At the DFT (LDA) level, CoIr3Ga4 (Im-3m) shows a magnetic moment of 0.00 μB per atom.
At the AM05 level, Fe3Pt (#223) (magnetic moments in a 120° arrangement) shows a magnetic moment of 0.00 μB per atom. Experimentally, Fe3Pt (Cu3Au type, Pm-3m) has a saturation moment per atom of 2.24 μB (0 K, ordered state).
At the hybrid DFT (HSE06) level, FeMnO3 (P21/m) (at 4 GPa) shows a magnetic moment of 1.40 μB per atom.
According to vdW-DF2, Co2B (#70) (↑↓↑↓ spin stacking of (100) planes) has a magnetic moment of 0.00 μB per atom. Measurements on Co2B (I4/mcm) find a saturation moment per atom of 0.507 μB (printed per 3d atom).
According to LDA (VWN), CoNi2Ga (P4/mmm) (-1% biaxial strain in the (001) plane) has a magnetic moment of 0.45 μB per atom.
At the hybrid DFT (HSE06) level, LaMnGe (#129) (uniaxially strained by -2% along [001]) shows a magnetic moment of 1.26 μB per atom.
At the optB88-vdW level, Nb6Co7 mu phase shows a magnetic moment of 0.10 μB per atom.
At the r2SCAN+rVV10 level, Sc2TiBiO6 (#146) shows a magnetic moment of 0.10 μB per atom.
At the DFT (r2SCAN) level, CsRb2RhO4 (I-4m2) (-2% uniaxial strain along [001]) shows a magnetic moment of 0.25 μB per atom.
At the vdW-DF2 level, Ta2MoO6 (#162) shows a magnetic moment of 0.29 μB per atom.
At the DFT (PBEsol) level, SnMnCrO6 (#149) shows a magnetic moment of 0.56 μB per atom.
According to GAM, CrMnCu6 (#123) (remark: not the ground state) has a magnetic moment of 1.07 μB per atom.